DFT results

Crystal	Space group	System	Method	Remark	Surface formation energy [J/m^2]
RbNa3Li12Ge4O16(101) surface	I4/m	-	DFT-r2SCAN	may be polar	0.81
TaCo2B2	C2/m	(311) surface	DFT-r2SCAN	-	2.83
CuMg2V2O8(001) surface	P21/c	-	r2SCAN+U	-	0.97
Nb7Ga24Sb(112) surface	P4/mmm	-	DFT-r2SCAN	perhaps lowered by a distortion	0.93
Sc5AsSe4(10-17) surface	R-3m	-	DFT-r2SCAN	-	0.70
VCrSi4	P2	(010) surface	DFT-r2SCAN	-	1.92
orthorhombic RuB2(110) surface	-	-	RPBE	-	1.87
half-Heusler MnAuSn(210) surface	-	-	DFT-r2SCAN	-	1.11
Zr6Ru7Ga16(110) surface	Fm-3m	-	DFT-r2SCAN	-	1.52
brownmillerite-type Ca2Al2O5(010) surface	-	-	DFT-r2SCAN	-	1.62
ZnMo8O10	I41md	(101) surface	r2SCAN+rVV10	-	2.29
Cs12Ir3VF28	Immm	(211) surface	DFT-r2SCAN	may be polar	0.24